DFT results

B6 Sc1 Zr2 in R-3m by TPSS (remark: doubtful: it includes the strain energy of another functional's geometry) → energy of mixing ΔE_mix (reference states: ZrB₂ and ScB₂, both in space group P6/mmm) -8.692 meV/atom